Calculated properties

r²SCAN predicts that K2Cd2O3 (P21/c) has a net moment of 0.0 μB/atom.
r²SCAN+rVV10 gives rhombohedral S4 Sb2 Sr3 Te2 (R-3m) a net moment of 0.0 μB/atom.
r²SCANh predicts that wolframite-type GaTaO4 (P2/c) has a net moment of 0.0 μB/atom.
PBE predicts that rhombohedral Lu1 O3 Sb1 (R-3) has a net moment of 0.0 μB/atom.
r²SCAN gives Zr2CdZn (Fm-3m) a net moment of 0.0 μB/atom.
r²SCAN gives orthorhombic Ce1 O9 Ta3 (Ima2) a net moment of 0.0 μB/atom.
r²SCAN gives tetragonal ordered Mg0.75Cd0.25Pt (P4/mmm) a net moment of 0.0 μB/atom.
r²SCAN predicts that monoclinic Ga1 La2 P1 S6 (Pc) has a net moment of 0.0 μB/atom.
r²SCAN+rVV10 gives tetragonal Be2 Cs2 Mg1 Se4 (P42/mcm) a net moment of 0.0 μB/atom.
r²SCAN gives K5Ni2O6 (C2/m) (remark: the magnetic order is undecided) a net moment of 0.2 μB/atom.
r²SCAN gives ThTiGeO6 (Cm) a net moment of 0.0 μB/atom.
r²SCAN gives K2NaCoF6 (Fm-3m) a net moment of 0.0 μB/atom.
r²SCAN+rVV10 gives monoclinic Ac1 Br7 Sn2 (Cc) a net moment of 0.0 μB/atom.
r²SCAN predicts that monoclinic La1 O6 Ta2 (C2/c) (remark: the magnetic order is undecided) has a net moment of 0.0 μB/atom.
r²SCAN+U gives LiZnNiF6 (Pc) (remark: the magnetic order is undecided) a net moment of 0.0 μB/atom.
r²SCAN gives monoclinic Li1 Na2 Nb1 O4 (P21) a net moment of 0.0 μB/atom.